DFT results

* hcp Ni (space group P63/mmc), (10-11) surface: DFT (r2SCAN) work function φ 4.70 eV; vs experiment: Ni (phase not stated): work function 5.22 eV (one particular crystal face)
* rhombohedral WLaN₃: r2SCAN+D4 ρ_calc 9.43 g/cm3, energy above the convex hull of competing phases -110 meV per atom
* GaGd₃O (space group Pnma, no. 62): DFT (r2SCAN) largest local moment 7.12 μ_B, magnetic polarization J 2.45 T, absolute value of the spin polarization at EF 100 %, ferromagnetic stabilization energy relative to the lowest competing magnetic order 73 meV per magnetic atom
* Co3(BO3)2 (space group Pnnm): DFT (r2SCAN) ρ_calc 4.73 g/cm3, energy above the convex hull of competing phases 58 meV per atom, atomization energy per atom 5.75 eV atom⁻¹
* K₂TeO₃ (space group P3̄, no. 147), gap: HSE06, wavelength: 589, thickness: 500: r2SCAN with independent particles and HSE06's gap, at 589 nm index of refraction at λ = 589 nm (if hν is below the direct bandgap) 1.73, Δn at 589 nm (for hν < direct Eg) 0.108
* Sr2Cu3O5 (space group Cmmm), start: r²SCAN: spin-polarised G0W0@r2SCAN (with r2SCAN+U's spin-orbit coupling added) QP gap Eg (G0W0/r2SCAN, with spin-orbit interaction) 1.35 eV, exchange splitting of the conduction band edge from G0W0 on top of r2SCAN including spin-orbit coupling 0.00 eV, energy of the lowest unoccupied d level above the conduction band minimum (G0W0 on r2SCAN, with SOC) 0.00 eV
* ZrZn₂O₄ (space group C2/m, no. 12): DFT (r2SCAN) shear modulus of elasticity 46 GPa, elastic modulus (E) 122 GPa
* B19 IrW (space group Pmma, no. 51): DFT (r2SCAN) hyperbolic window width ΔE 0.00 eV, chroma in the L*a*b* color space 4, CIE L* 76.2, redness (a*) -2, b* -4, lowest plasma energy Ep over electric-field directions 6.26 eV